Calculated properties

| crystal | space group | case | functional | remark | quadrupole coupling eQVzz/h of ⁴⁷Ti [MHz] |
|---|---|---|---|---|---|
| rutile TiO2 | P42/mnm | Mn on Ti's site, charge -1, spin 2, about D2h symmetry, nucleus: Ti with 6 O at 1.89 to 2.00 Å, 2.9 Å from the atom with the most spin, mean of 2 alike | PBEsol on HSE06 geometries | not checked against measurements | -18.6 |